Computed values

At the HSE06 level, Co₃FePd in Imm2, no. 44 shows a calculated band-gap energy of 0.0 eV.